[r2SCAN] Rb2TlIrO4 in I-4m2, no. 119: Bader partial charge averaged over Rb sites = 0.85 e, Bader partial charge averaged over Tl sites = 0.79 e, Bader partial charge averaged over Ir sites = 1.61 e, Bader partial charge averaged over O sites = -1.03 e
[r2SCAN+U] Fe4O4(AsO4)3 in P-43m, no. 215: hydrostatic pressure coefficient of the energy gap = 11.3 meV/GPa, calculated slope of Eg versus the natural logarithm of volume = -0.48 eV, calculated volume deformation potential of the minimum direct band gap = -0.57 eV, relative change in magnetic moment per unit volumetric strain, (dM/M)/(dV/V) = 0.24, B = 42.3 GPa
[HSE06] YTiNbO6 in P-31c: calculated Eg^dir = 4.95 eV, calculated E_gap with SO coupling = 4.93 eV
[r2SCAN+U+rVV10] CsFe2PdCl8 in C2/m: formation energy relative to the convex hull = 99 meV/atom, calculated density = 3.11 g cm⁻³